First-principles data

* H_i near the a-Y₂O₃/a-SiO₂ interface, depth of 3.9 Å in amorphous SiO₂ from interface 1, 1 O neighbor(s) in charge state +1, 1 Si neighbor(s) in charge state -1: hybrid DFT (HSE06) (remark: one site in one model; a metastable level; its depth differs with its charge; this method missed its lab check) 0/-1 CTL referenced to the VBM of amorphous Y₂O₃ 2.25 eV, trap level (0/-1) below EC of a-Y₂O₃ 2.91 eV, 0/-1 CTL referenced to the VBM of amorphous SiO₂ 3.67 eV, trap level (0/-1) below EC of a-SiO₂ 3.80 eV